r2SCAN+rVV10 run on IrWTe4 (Cm) finished: elastic constant C11 = 37.1 GPa, elastic constant C12 = 17.2 GPa, elastic constant C13 = 16.0 GPa, elastic constant C22 = 111 GPa, elastic constant C23 = 39.9 GPa, elastic constant C33 = 126 GPa
r2SCAN meta-GGA run on anti-bixbyite Mg3As2 finished: ⟨V_Bader⟩(Mg) = 7.1 Å³, ⟨V_Bader⟩(As) = 48.4 Å³
r2SCAN meta-GGA run on Ag2BiAlS4 (Pmn21) finished: m_e*[001] = 0.36 m₀, electron effective mass along a = 0.64 m₀, electron effective mass along the b axis = 1.1 m₀
r2SCAN meta-GGA run on Ag2SbO4 (P4122) finished: atomic volume = 14 A^3/atom
r2SCAN meta-GGA run on Ta3Nb6Rh (P21/m) finished: bare plasma frequency ω_pl = 4.36 eV, square root of the mean-square Fermi velocity = 3.83 ×10⁵ m/s, ρ_0λ product = 10.7 ×10⁻¹⁶ Ω m², lowest free-carrier plasma energy = 4.14 eV, maximum plasma frequency = 4.69 eV, ρλ along the most favorable axis = 9.63 ×10⁻¹⁶ Ω m²
r2SCAN+U run on Na2PbNiO4 (P2/m) finished: formation energy relative to the convex hull = 21 meV/atom, crystallographic density D_x = 6.56 g/cc, heat of formation with spin-orbit effects included = -1.434 eV per atom
r2SCAN meta-GGA run on Hf3Ti3NiSb2 (P-62m) finished: n(Sb 5s) per atom summed over filled states = 1.4, centroid of the occupied Sb 5s PDOS (E_F = 0) = -10.63 eV, n(Sb 5p) per atom summed over filled states = 3.7, centroid of the occupied Sb 5p PDOS (E_F = 0) = -3.97 eV
r2SCAN meta-GGA run on Y4AgGa12 (Im-3m) finished: volume-specific absorption cross-section σ_abs/V of a small sphere in H₂O (400–700 nm) = 11 μm²/μm³, volume-specific absorption cross-section σ_abs/V of a small sphere in H₂O (700–1350 nm) = 3.1 μm²/μm³
r2SCAN+rVV10 run on Au2SnBi (R3m) finished: DOS at E_F with SOC = 0.44 per eV per atom
r2SCAN meta-GGA run on Ag5AlF8 (I-4) finished: m_e* in the ab plane = 0.51 m₀, m_e*[001] = 0.64 m₀
r2SCAN meta-GGA run on Ba3PdPt (C2/m) finished: elastic constant C11 = 28.1 GPa, elastic constant C12 = 16.9 GPa, elastic constant C13 = 14.7 GPa, elastic constant C22 = 44.7 GPa, elastic constant C23 = 11.8 GPa, elastic constant C33 = 36.6 GPa
r2SCAN meta-GGA run on MgZn2Ga6 (C2/c) finished: bare plasma frequency ω_pl = 5.39 eV, square root of the mean-square Fermi velocity = 8.59 ×10⁵ m/s, ρ_0λ product = 15.7 ×10⁻¹⁶ Ω m², lowest free-carrier plasma energy = 4.05 eV, maximum plasma frequency = 6.92 eV, ρλ along the most favorable axis = 10.5 ×10⁻¹⁶ Ω m²
r2SCAN meta-GGA run on CaY2Ga2 (P4/mbm) finished: atomic volume = 26 A^3/atom
r2SCAN meta-GGA run on Ag5Ga2Sn (Immm) finished: principal component of the electric field gradient at the gallium site = 5.08 ×10²¹ V/m², Ga quadrupolar asymmetry parameter η_Q = 0.97, absolute value of eQV_zz/h at the gallium nucleus = 21.0 MHz, position of the highest-frequency peak in the gallium NQR spectrum = 12.0 MHz, principal component of the electric field gradient at the tin site = 1.10 ×10²¹ V/m², Sn quadrupolar asymmetry parameter η_Q = 0.60
r2SCAN meta-GGA run on V4MoIr5 (P4/mmm) finished: D(E_F) = 0.76 per eV per atom
r2SCAN meta-GGA run on TiCr3Pd12 (P4/mmm) finished: calculated energy gap = 0.0 eV